With DSH, we obtain for Cs₂Na₂SeTe in P4mm a calculated band-gap energy of 3.65 eV.